First-principles data

Compound  Symmetry  System  Method  Remark  Result
Se4Tb5  R-3m, no. 166  -  r2SCAN meta-GGA  4f moments left out; the magnetic order is undecided  maximum on-site magnetic moment 0.11 Bohr magnetons; magnetic polarization J 0.02 T; Fermi-level spin polarization magnitude 2 %; energetic preference for ferromagnetism over the lowest-lying alternative ordering 3 meV per magnetic atom
ScZr2N3  P63mc  -  r2SCAN meta-GGA  -  mass per unit volume 6.30 g cm⁻³; energy relative to the most stable decomposition products 5 meV/atom; E_coh 7.01 eV/atom; N(EF) 0.13 per eV per atom
TiMoN2  P63/mmc  -  r2SCAN meta-GGA  -  volume 9.8 Å³/atom
Ga4NiZn  I4/mcm, no. 140  -  r2SCAN+rVV10  -  modulus of rigidity 42 GPa; Young's modulus 110 GPa
Li3Pd  Fm-3m  (100) surface  r2SCAN meta-GGA  -  electron work function 2.86 eV
BNi2Pt  Cmcm, no. 63  -  r2SCAN meta-GGA  -  net magnetization 0.00 μ_B/atom
C18GeRh17V36  P-6m2, no. 187  -  r2SCAN meta-GGA  -  bulk modulus K 255 GPa
CMgSc3  Pm-3m, no. 221  -  r2SCAN meta-GGA  -  formation energy per atom -0.40 eV/atom